Calculated properties

GeSi₄C₅ (space group I-4)
functional: r²SCAN
bulk modulus: 220 GPa

Mg3B2N4 (space group P2/c), (210) surface
functional: r²SCAN
ionization potential: 4.71 eV

moganite (silicon dioxide)
functional: r²SCAN+rVV10
density: 2.74 g/cm³
energy above competing phases: -377 meV/atom
cohesive energy: 6.56 eV/atom
experiment: SiO2 (hexagonal): density = 2650 kg/m³ (298 K); SiO2 (α-quartz, P3121): cohesive energy = 6.41 eV per atom

LaBi2O4I (space group P4/mmm)
functional: r²SCAN
net moment: 0.00 μB per atom